Computed values

When intragranular diffusion of Cl in bulk Cu is calculated with PBEsol (remark: the same calculation in r2SCAN missed its lab check), the energy of the Cl–vacancy complex on Cu sites above the most stable Cl configuration there is 0.47 eV.